1. V5Mo7 [C2/m], (100) slab, 19.4 Å slab: r2SCAN+SOC density of states within about 0.2 eV of the Fermi level 0.704 states/eV per atom
2. CrP2 [C2/m], (100) surface, 14.1 Å film: r²SCAN calculated band gap 0.00 eV
3. Sc3Si [Pnma], (001) slab, 8.4 Å slab: r²SCAN density of states within about 0.2 eV of the Fermi level 1.234 states/eV per atom
4. HfNbN2 [Pbcm]: BEEF-vdW calculated band gap 0.00 eV
5. Hf3Rh3Ni2B [P-62m], neutral Rh-on-Ni antisite, 27-atom cell, from the pure elements: r2SCAN+rVV10 defect formation energy -0.12 eV
6. MgZnIn, (11-20) film, thickness t ≈ 9 Å: HSE12+SOC calculated band gap 0.00 eV
7. AuSnAs [C2], (100) slab, 13.3 Å slab: MACE-MPA-0 (machine-learned potential) surface energy 0.34 J/m2
8. Cd4ZnSeTe4 [I-4m2]: Stillinger-Weber (force field) elastic constant C44 24.20 GPa, Poisson's ratio (Hill average) 0.300, longitudinal speed of sound in a polycrystal 3.595 km/s, transverse speed of sound in a polycrystal 1.922 km/s, elastic Debye temperature 202.4 K
9. In3GaTe2Se2 [R3m]: PBEsol+D3 calculated gap between filled and empty levels 0.145 eV
10. Fe9Ge [C2/m], (010) surface, 7.9 Å film: HSE12s net moment 2.76 μB/atom
11. Li5Sc3 [Cmmm]: HSE calculated band gap 0.00 eV
12. Ca12Sn3SiO4 [P4/mmm]: r²SCAN (remark: doubtful: the cell and its end members may not have kept one structure) energy of mixing from Ca3SiO and Ca3SnO in the Pnma structure 3.594 meV/atom